Simulation summary

[Y(HO₂)₂(H₂O)₅]+ in aqueous media, distorted tricapped trigonal prismatic, singlet, ligand bound by 2 O and 2 OH, protonated at coordinated O ×2; ligand, in any protonation state: peroxide
functional: ωB97M-V/SMD//B3LYP-D4 with no outer waters
HOMO energy: -9.562 eV
LUMO energy (may be a diffuse state): 0.469 eV
continuum solvation energy: -416.9 kJ/mol
dipole moment (about the center of mass): 10.80 D

Al₂O₃ (alumina) in #167, corundum-type structure, in shear on (0001) along [2-1-10], other stresses relaxed
functional: DFT (r2SCAN)
volume change (at 1.4% shear strain): 0.0 %
volume change (at 3.5% shear strain): 0.1 %
volume change (at 7% shear strain): 0.4 %
volume change (at 10.5% shear strain): 1.0 %
volume change (at 14% shear strain): 1.8 %
volume change (at 17.5% shear strain): 3.1 %

Ta in place of one Si atom 2.7 Å below the Si-terminated IrSi(011) surface, axes b < a < c
functional: r²SCAN+rVV10 on rescaled rev-vdW-DF2 geometries
remark: the same calculation in rev-vdW-DF2 missed its lab check on pure metals; a whole plane shifted sideways, so it may depend on the slab's size; reference state: a whole plane shifted sideways, so it may depend on the slab's size
segregation energy (from the like site 4.5 Å deep, negative if this site is favored): -0.42 eV

4H-silicon carbide, substitutional Y impurity at the Si site (YSi), in its lowest form at each charge
functional: DFT (r2SCAN)
remark: not checked against measurements
lowest principal value of the elastic dipole (positive if it expands the crystal) (charge 0): 15.2 eV
middle principal value of the elastic dipole (positive if it expands the crystal) (charge 0): 21.4 eV
highest principal value of the elastic dipole (positive if it expands the crystal) (charge 0): 23.6 eV

tetragonal (P42/nmc) ZrO2 with Er on 18.8% of the cation sites and compensating vacancies on 4.69% of the O sites, stress-free, one quasi-random Zr26Er6O61 cell
functional: HSE06 on r²SCAN+rVV10 geometries
remark: not checked against measurements; nearer to cubic than to tetragonal; 4f levels left out
computed band gap (counting any defect levels): 5.41 eV

gaseous tetrakis(ethylmethylamido)titanium (Ti(NEtMe)4), N atom (bonded to 2 C and Ti; one of 4 alike), isolated molecule
functional: r²SCAN on r²SCAN+rVV10 geometries
Bader charge of N (ground state): -1.25 e
Bader charge of N (with the core hole, counting its charge): -1.19 e
range of the initial-state N 1s shifts over the like atoms (highest less lowest): 0.15 eV

single Hf atom on freestanding monolayer 1H-TaS₂ with a V_Ta defect, where it lands
functional: rev-vdW-DF2
Bader charge of Hf: 1.88 e
Hirshfeld moment of Hf: 0.00 μB
net spin moment: 0 μB
shortest Hf-S distance: 2.32 Å

B on Se's site in free-standing monolayer 1T-PtSe2
functional: r²SCAN+rVV10
remark: depends on the cell's size; a lower bound, as the guest's own compounds aren't counted; not checked against measurements
formation energy when neutral (Pt-rich, with B from α-B): 1.79 eV
formation energy when neutral (Se-rich, with B from α-B): 2.33 eV

GaN (gallium nitride), interstitial H atom (Hᵢ), charge -1, no free-carrier scattering, averaged over directions
functional: r²SCAN + T-matrix and Boltzmann transport
remark: this method missed its lab check on dopants that give free carriers; the defect's scattering is probably a little low
threshold defect concentration (lowering the lattice thermal conductivity at 300 K by 10%): 1.7e+19 cm⁻³
threshold defect concentration (lowering the lattice thermal conductivity at 300 K by 50%): 2.4e+20 cm⁻³

gas-phase dissociation GaH3(SMe2)⁺ (in loosely held pieces) → GaH2(SMe2) + H⁺
functional: ωB97M-V//ωB97X-D3(BJ)
remark: not checked against measurements; DFT may falsely share the charge between the ion's pieces
dissociation energy at 0 K: 8.29 eV

aqueous conversion of [W(OH)3(H2O)3]⁺ (distorted octahedral, triplet) to [WO(OH)(H2O)4]⁺ (octahedral, singlet), balanced by liquid water
functional: PBE0-D3(BJ)/SMD//B3LYP-D4 with no outer waters
remark: not checked against measurements
standard Gibbs energy change at 25 °C: 39.5 kJ/mol

In_Ru in Ru(101̄0) (site depth 4.6 Å)
functional: rev-vdW-DF2
remark: this method missed its lab check on pure metals
substitution energy (In taken from gaseous InH3 minus 3/2 H2, Ru returned to solid Ru): -0.98 eV

β-Si3N4(0001) with 6.0 OH and 6.0 NH per nm², ordered monolayer of the aminosilane C15H35NSi (O-H* + R-SiMe2(NMe2) → O-SiMe2R* + HNMe2, R = undecyl), 2 molecules per nm², 1 per cell
functional: BEEF-vdW on rev-vdW-DF2 geometries
remark: not checked against measurements
reaction energy per molecule (from the uncoated surface and the gas, negative if favourable): -1.53 eV

transition state 2 of the aqueous-phase Al(OH)₂(H₂O)-OAl(OH)₂(H₂O) + H₃PO₄ reaction (Al–O scission, cluster model of Al₂O₃), 3 further explicit waters, etchant at 1 mol/L, a path on which the metal first binds the new group; at this point: Al-O breaks
functional: B3LYP-D4/C-PCM
Al-O distance (bond to the leaving group): 3.138 Å
magnitude of the imaginary frequency: 52 cm-1

V_N defect in the interface region of Si₂N₂O on Si(001), 0.4 Å into the Si from interface 2, at a site bonded to 3 Si
functional: hybrid DFT (HSE06)
remark: one site in one model; this method missed its lab check
isotropic Si-29 hyperfine coupling of the atom with the most spin (charge state 0): -559.0 MHz

gaseous CH2FCHF⁻, singlet, in loosely held pieces, anion of: 1,2-difluoroethyl radical
functional: ωB97X-D3(BJ)
zero-point energy: 1.196 eV
lowest harmonic wavenumber: 88 cm-1
highest harmonic wavenumber: 3222 cm-1

the aqueous cleavage of the Si-O bond of Si(NHSiH3)2(OH)-OSiH3 (a cluster model of silicon oxynitride) by HF with H3O⁺, 3 further explicit waters, etchant at 1 mol/L, its parts already together, associative path
functional: r²SCAN-D4/SMD//B3LYP-D4
remark: this method missed its lab check
Gibbs energy of the third intermediate relative to the separated reactants (adduct, 25 °C): -30.9 kJ/mol
Gibbs energy of the fourth intermediate relative to the separated reactants (adduct, 25 °C): -4.7 kJ/mol
Gibbs energy of the fifth transition state relative to the separated reactants (Si-O breaks, 25 °C): 7.9 kJ/mol
Gibbs energy of the product complex relative to the separated reactants (25 °C): -17.7 kJ/mol

gas-phase protonolysis TS for WO₂Cl₂ + HCOOH → WO₂(HCOO)Cl + HCl, singlet path
functional: ωB97X-D3(BJ)
W-Cl distance (breaking bond): 2.98 Å
W-Cl Mayer bond order (breaking bond): 0.24
H-O distance (breaking bond): 1.98 Å
H-O Mayer bond order (breaking bond): 0.04
W-O distance (forming bond): 1.95 Å
W-O Mayer bond order (forming bond): 0.82

N in the symmetric tilt Σ3(112)/[11̄0] GB of fcc Ir, one solute atom per 0.72 nm²
functional: DFT (r2SCAN)
remark: not checked against measurements
free-surface segregation energy from an interstitial site in bulk Ir (negative if bound) (solute left where the cleavage finds it): -2.65 eV

surface-bound CH₃C on the (111) facet of nickel, 0.85 nm² cell
functional: rev-vdW-DF2
remark: not checked against measurements
mean formation energy per adsorbate (9.4 per nm², against CH4(g) and H2(g)): 1.56 eV
mean formation energy per adsorbate (10.6 per nm², against CH4(g) and H2(g)): 1.86 eV

the gas-phase dissociation SiH2(AsH3)⁺ (rearranged) → SiH(AsH3) + H⁺
functional: ωB97M-V//ωB97X-D3(BJ)
remark: not checked against measurements
dissociation energy at 0 K: 9.61 eV

AlN (aluminum nitride), antisite N on the Al sublattice (NAl), net spin 1 μB at charge +3 and 0 μB at charge +2, in a metastable form at charge +2
functional: HISS
remark: such values missed their lab check
emission width at 0 K (electron capture at charge +3): 0.61 eV

elementary step CH₂OH* + * → CHOH* + H* on Co(0001)
functional: RPBE//rev-vdW-DF2
activation barrier from the adsorbed reactant: 0.44 eV

CH₃NCCH₂ on Al/Ni-terminated NiAl(110)
functional: rev-vdW-DF2
zero-point energy change on adsorption: 0.06 eV
net Bader charge on the adsorbate: -1.31 e
work function change on adsorption (one adsorbate per 0.94 nm²): -0.60 eV
highest harmonic wavenumber of the adsorbate: 3098 cm-1

adsorbed CH₂CCH on Al-terminated θ-CuAl₂(001)
functional: optB88-vdW//rev-vdW-DF2
remark: the same calculation in rev-vdW-DF2 missed its lab check
formation energy (against CH4(g) and H2(g)): 2.77 eV

amorphous In2O3, In atom (bonded to 5 O; 3.40 Å from the defect) at interstitial H (charge -1; as H on metal; nearest metals In at 1.8 Å, In at 2.0 Å, In at 3.1 Å, In at 3.4 Å and In at 3.4 Å)
functional: LAK on r²SCAN geometries
remark: such values missed their lab check, which had only other elements; a learned potential made the glass; usually not the lowest form at this charge; includes a lasting rearrangement of the glass
quadrupole coupling C_Q of ¹¹⁵In: -55 MHz

low-density a-InGaZnO₄ (ρ = 5.53 g/cm³), O atom (bonded to 2 Ga and 1 Zn; 2.57 Å from the defect) at an O vacancy holding one H (charge -1; as H on metal; the missing O was bonded to 1 Ga and 2 Zn; nearest metals Ga at 1.8 Å, Zn at 2.1 Å, Zn at 2.6 Å, In at 2.9 Å and Ga at 3.1 Å)
functional: DFT (r2SCAN)
remark: such values missed their lab check; a learned potential made the glass; the structure isn't a minimum in HSE06; it may ionize in a larger cell; metals trap two of the electrons, and in HSE06 such forms are almost never as stable as charge +1; includes a lasting rearrangement of the glass
quadrupole coupling C_Q of ¹⁷O: 4.26 MHz
field-gradient asymmetry η: 0.86

clean TiN(100), reaction RuO4 → RuO3* + O* at a full inhibitor layer of acetylacetone (enol) (bound by Hacac → C5H7O2* + ½ H2; 3.4 per nm²), less one molecule per cell,, 1.78 nm² cell, gas at 10 Pa
functional: transition-state theory on optB88-vdW//r²SCAN+rVV10
remark: not checked against measurements; from a constrained structure, not a true saddle; its electronic state is in doubt; other bonds change too; with estimated vibrations
log10 of the net rate per site in s⁻¹, ignoring competing reactions (150 °C): 4.3
log10 of the net rate per site in s⁻¹, ignoring competing reactions (250 °C): 4.3
log10 of the net rate per site in s⁻¹, ignoring competing reactions (350 °C): 4.2

wurtzite GaN with La on 16.7% of the cation sites, (0001) film at -1% biaxial strain, one quasi-random Ga40La8N48 cell, single domain
functional: DFT (r2SCAN)
remark: the same calculation in r2SCAN+rVV10 missed its lab check
piezoelectric constant d33,f of a clamped film (along its normal): 2.40 pm/V

CH₂CH(CH₂)O adsorbed on the Rh(211) surface
functional: r²SCAN+rVV10//rev-vdW-DF2
remark: the same calculation in rev-vdW-DF2 missed its lab check; the slab's lower magnetic state isn't used
formation energy (against CH4(g), H2O(g) and H2(g)): 2.89 eV

Si(100)-(2×1) slab fully Cl-capped at the dimers, one Cl per dimer atom, etch step (*Ge)2SiCl2 + Cl2(g) → (*Ge)SiCl3 + *GeCl (Cl2 breaking the Si-Ge back bond; once the site has reacted with 1 Cl2; Ge in place of three of the site's Si neighbours), 1.18 nm² cell
functional: transition-state theory on rev-vdW-DF2//r²SCAN+rVV10
remark: r2SCAN+rVV10 missed its lab check on barriers; a lower path may exist; includes the strain of a crowded layer
log10 of the rate of crossing the barrier in s⁻¹ (from the gas at 1 Torr, per free site, 25 °C): -4.7
log10 of the rate of crossing the barrier in s⁻¹ (from the gas at 1 Torr, per free site, 250 °C): -1.7
log10 of the rate of crossing the barrier in s⁻¹ (from the gas at 1 Torr, per free site, 600 °C): 0.0
log10 of the rate constant of crossing the barrier in s⁻¹ (from the adsorbed state, 25 °C): 2.1
log10 of the rate constant of crossing the barrier in s⁻¹ (from the adsorbed state, 250 °C): 6.2

Al2O3 on GaN(0001), O atom (bonded to 3 Al at 1.74 to 1.87 Å; 3.6 Å from the defect's centre; 2.9 Å into the amorphous Al2O3 from the interface at the Ga face (0001) of GaN) at an O vacancy (charge +2; 2.7 Å into the amorphous Al2O3 from the interface at the Ga face (0001) of GaN) in a stack
functional: PBEsol ΔSCF on HSE06 geometries
remark: atoms' shifts narrowly missed their lab check; one small model of the interface; the glass has partly ordered; includes a wider rearrangement of the stack; atoms move off their sites
core-level O 1s binding-energy shift (relative to the mean line inside the amorphous Al2O3 without the defect): 0.49 eV
initial-state part of the O 1s shift (relative to the mean line inside the amorphous Al2O3 without the defect): 0.52 eV
final-state (screening) part of the O 1s shift (relative to the mean line inside the amorphous Al2O3 without the defect): -0.03 eV